Task: estimate the RPBE ΔSCF on r²SCAN+rVV10 geometries result for an As atom (bonded to 2 H and C) of gaseous (tert-butyl)arsine (AsH2(tBu)) (isolated, in vacuum) (remark: its lab check passed, but lacked some of these elements; its calibration, in a metal, may not carry over).
Answer: binding energy E_b of the arsenic 3d5/2 level with respect to the vacuum level on a scale anchored to one measured peak 47.90 eV

Task: estimate the RPBE ΔSCF on r²SCAN+rVV10 geometries result for an As atom (bonded to 3 H, and to Ru of the surface) of intact adsorbed AsH3 on bare RuAl(110) (coverage 1.00 per nm²) (remark: its lab check passed, but had no case like this; its calibration, in a metal, may not carry over; at best metastable, as a reacted form is lower).
Answer: BE(As 3d5/2) relative to the Fermi edge with single-line experimental calibration 42.41 eV